Compound	Space group	System	Functional	Calculated band gap [eV]	measured
ordered Na$_{0.5}$Li$_{0.5}$NbO$_3$	R3	-	PBE	3.25	-
HfZr$_4$CN$_4$	R3m	under biaxial strain of +1.5% in the (0001) plane	PBE	0.00	-
Pb2NiMoO6	Fm-3m	-	HSEsol	2.65	-
SiO$_2$	Ima2	-	WC	6.53	SiO2 (phase not stated): band gap = 9.0 eV (300 K)
ScInN2	P3m1	at 5 GPa	revPBE	1.69	-
P2O3	Fd-3m	-	r2SCAN+D3(BJ)	4.55	-
ordered W$_{0.5}$Mo$_{0.5}$O$_3$	Pc	+3.6% [001]/[010] shear strain	HSE06@PBE	3.30	-
ordered Hf$_{0.5}$Zr$_{0.5}$Ge$_{0.5}$Si$_{0.5}$O$_4$	I-4	under biaxial strain of +1.6% in the (001) plane	HSE06@PBE	5.95	-
NbSnO4	Cmmm	at 3 GPa	AM05	0.00	-
ordered Hf$_{0.25}$Zr$_{0.75}$Si$_2$	C222	at the lattice parameters of HfTi$_3$Si$_8$	PBE	0.00	-
InAs2AlN4	P3m1	-	PBE	0.00	-
TlAlH$_4$	I4/mcm	-	PBEsol	0.00	-
KCuWN$_2$	P-4m2	-	HSE03	0.00	-
TaIrO$_4$	P2$_1$/c	-	HSE06@PBE	1.71	-
ordered Hf$_{0.5}$Zr$_{0.25}$Ti$_{0.25}$O$_2$	P-42m	-	TASK	4.32	-
ordered MgSn$_{0.5}$Ge$_{0.5}$O$_3$	R3	under an applied pressure of 8 GPa	PBE0@PBE	6.02	-